| formula | symmetry | system | method | remark | result | measured |
|---|---|---|---|---|---|---|
| Rb4Zn3F10 | I4/mmm, No. 139 | - | r²SCAN+rVV10 | - | shear modulus 28 GPa; modulus of elasticity 73 GPa | - |
| CdBe2Se3 | Fdd2, No. 43 | Ge replacing Se | r²SCAN, against HSE06's band edges | - | donor transition level below the conduction band minimum 2.32 eV | - |
| Hf3ZrO8 | P1 | Nb on Hf's site | the study of a defect in HSE06 (with r²SCAN's lattice and size correction) | - | acceptor transition level of the defect above the valence band maximum (HSE06) 4.24 eV; HSE06 ionization energy of the deepest defect level, measured from the nearer band edge 2.18 eV; dopant donor level below the CBM (HSE06) 2.18 eV | - |
| A15 Nb3Al | - | face: (1 0 0) | r²SCAN | - | E_surf of the energetically most favourable (100) termination 2.10 J m⁻² | - |
| Cu3SbS3 | P2_12_12_1, No. 19 | - | r²SCAN | - | bulk modulus B_0 46 GPa | - |
| Gd2O2(CN2) | P-3m1, No. 164 | - | PBEsol, at the ground state's structure | - | estimated depth of the Ce³⁺ 5d level below the conduction band edge 0.53 eV | - |
| Ta3Te2 | I4/mmm, No. 139 | - | vdW-DF-cx | - | net magnetic moment μ 0.00 Bohr magnetons per atom | - |
| NiVO4 (001) | C2/c, No. 15 | slab: large | the study of adsorption in HSE06 (starting from r²SCAN's structures) | - | E_ads of OH (HSE06) 1.209 eV | - |
| V3SeCl7 | P6_3mc, No. 186 | - | r²SCAN | - | largest atomic magnetic moment 1.74 μB; μ_0M 0.00 T; E(lowest non-FM order) − E(FM) -3 meV per magnetic atom | - |
| Ba3Mn2RuO9 | R-3m | - | HSE06 | - | calculated smallest valence-to-conduction band separation at the same k-point 1.39 eV; calculated SOC-corrected band gap 1.36 eV | - |
| Rb2SnSi3O9 | P6_3/m, No. 176 | - | the Bethe-Salpeter equation (on r²SCAN's bands) | - | Bethe-Salpeter binding energy E_b of the first singlet exciton 1.043 eV; energy offset ΔE of the lowest optically bright exciton from the lowest singlet state 223 meV; splitting between the lowest singlet and the first non-dark singlet 223 meV; total oscillator strength per unit volume of the lowest-energy bright exciton 0.28 per nm³; first bright exciton's oscillator strength in its most strongly absorbed polarisation 0.8 per nm³; exciton singlet–triplet splitting 289.2 meV | - |
| LaVO4 | I4_1/a, No. 88 | - | r²SCAN | - | shear modulus 48 GPa; modulus of elasticity 129 GPa | - |
| Zn2Al3CrO8 (01-12) | R-3m, No. 166 | - | r²SCAN | - | surface energy per unit area 1.59 J m⁻² | - |
| ordered GeTe0.5Se0.5 | R-3m, No. 166 | - | r²SCAN | - | shear modulus 47 GPa; modulus of elasticity 110 GPa | - |
| Ag2MgGeS4 | Pc, No. 7 | - | r²SCAN | - | bulk modulus B_0 59 GPa | - |
| Ba2PbB6O12 | R-3, No. 148 | - | r²SCAN+U, at the ground state's structure | - | estimated depth of the Ce³⁺ 5d level below the conduction band edge 0.80 eV | - |
| Li2CdSb (111) | Fm-3m, No. 225 | - | r²SCAN+rVV10 | - | surface energy per unit area 0.54 J m⁻² | - |
| Cd15Be8AuO24 | P1 | (-131) surface | r²SCAN | may be polar | surface energy per unit area 0.92 J m⁻² | - |
| face-centered cubic Pd | - | - | r²SCAN | - | crystallographic density D_x 11.78 g/cc; formation energy with respect to competing phases 1 meV per atom; E_coh 4.09 eV per atom; electronic density of states at the Fermi level N(E_F) 1.38 per eV per atom | density = 12.02 g/cm³ (cubic, 293 K), cohesive energy = 376 kJ/mol (0 K) |
| Zr5NiGe3 | P6_3/mcm, No. 193 | - | r²SCAN | - | bulk modulus B_0 133 GPa | - |
| CsCuZrSe3 | Cmcm, No. 63 | neutral Cu vacancy defect, in the copper-rich limit | r²SCAN | - | formation energy E_f 0.69 eV | - |
| NbV2C | Cmcm, No. 63 | - | r²SCAN | - | bulk modulus B_0 256 GPa | - |
| CuIn2S3I | Cm, No. 8 | - | HSE06 | - | calculated band gap 1.52 eV | - |
| Cd2Sn2SbAs3 | C2 | Mn on Sn's site | the study of a defect (r²SCAN+rVV10, against HSE06's band edges) | - | ΔH_f of the defect at E_F = E_VBM + E_g/2 in its most favorable growth limit 1.39 eV; defect formation energy at mid-gap on the lowest-energy site under the most favorable growth conditions 1.39 eV | - |
| MnP-type NiSi | Pnma, No. 62 | - | r²SCAN+rVV10 | - | Wulff shape elongation 1.07; equilibrium crystal shape (ECS) flatness 1.06; percentage of total facet area from the dominant form in the equilibrium morphology 24 %; weighted surface energy of the Wulff shape 2.13 J m⁻²; E_form (5 nm NP) -0.291 eV per atom; Wadell sphericity of the Wulff polyhedron 0.96 | - |
| Ta3S4 | P-3m1, No. 164 | - | r²SCAN | - | atomic volume 17.4 Å³/atom | - |
| PtB | R-3m, No. 166 | interstitial O | r²SCAN | with the framework broken | O–host binding energy for a single guest atom 0.53 eV | - |
| Tb4HgS2 | Cmcm, No. 63 | - | r²SCAN | 4f moments left out | net magnetic moment μ 0.00 Bohr magnetons per atom | - |
| Ta2Nb6W | P-1 | - | r²SCAN | - | shear modulus 42 GPa; modulus of elasticity 118 GPa | - |
| Ti2TcIr (221) | Fm-3m, No. 225 | - | r²SCAN+rVV10 | - | surface energy per unit area 3.48 J m⁻² | - |
| BiIn3Te2 (112) | I4/mmm, No. 139 | - | RPBE | perhaps lowered by a distortion | surface energy per unit area 0.16 J m⁻² | - |
| Ti4ON (101) | I4_1md, No. 109 | - | r²SCAN | on the Ti3O side of (101), next to Ti | kinetic barrier to dissociation of surface-bound H2 with the r2SCAN meta-GGA 0.07 eV; adsorption energy ΔE_ads of H2 dissociated into neighboring fragments, calculated with r2SCAN -2.34 eV; energy of the H2 dissociation transition state with the r2SCAN functional -0.25 eV | - |